Simulation summary

In2SnMoO8 in Cmmm, No. 65, (010) face, slab thickness = 10.4 Å by r²SCAN → ionization potential 7.22 eV
In3Ga2P2Sb3 in R3m, No. 160, (11-20) face, slab thickness = 6.5 Å by r2SCAN+D4 → ionization potential 5.05 eV
HgBr2 (mercuric bromide) in P-3m1, No. 164, nanosheet, 3 monolayers by LDA → ionization potential 7.12 eV
IrPTe in P2_13, No. 198, (001) face, slab thickness = 9.0 Å by HISS → ionization potential 5.45 eV
K2NaI3 in Immm, No. 71, (100) face, slab thickness = 9.5 Å by HSE → ionization potential 6.12 eV
LiSrAs in Pnma, (010) surface, 6.7 Å film by HSE → ionization potential 3.57 eV
Cd2ZnSe3 in P31m, (10-10) surface, 12.6 Å film by HSE → ionization potential 6.39 eV
ordered Ga0.5Al0.5P in P2/m, No. 10, (001) face, slab thickness = 6.5 Å by HSE → ionization potential 6.06 eV
Cu2GeSe2Te in Imm2, No. 44, (100) face, slab thickness = 4.0 Å by r²SCAN → ionization potential 4.83 eV
ordered Mg0.25Zn0.75O in I4/mmm, No. 139, (100) face, slab thickness = 4.3 Å by HISS → ionization potential 6.17 eV
Pb2CdS3 in Imm2, (100) surface, 8.4 Å film by rev-vdW-DF2 → ionization potential 4.99 eV
ordered In0.2Al0.8Sb in I-4m2, No. 119, (100) face, slab thickness = 4.4 Å by r²SCAN → ionization potential 5.18 eV
In3PSb2 in Cm, No. 8, (010) face, slab thickness = 13.4 Å by HSE → ionization potential 4.94 eV
ordered TlBr0.8I0.2 in C2/m, No. 12, (100) face, slab thickness = 13.5 Å by HSEsol → ionization potential 5.95 eV
CaHSBr in P63mc, (11-20) surface, 10.8 Å film by r²SCAN → ionization potential 6.34 eV
In3PAs2 in Imm2, No. 44, (100) face, slab thickness = 8.5 Å by vdW-DF-C09 → ionization potential 5.03 eV